First-principles data

Ga5PAs4 [Imm2, no. 44], (001) in-plane biaxial strain of +1.5% / GGA-PBEsol / strain energy: 3.394 meV atom⁻¹ / mean in-plane stress σ∥ (positive = tensile): 1.700 GPa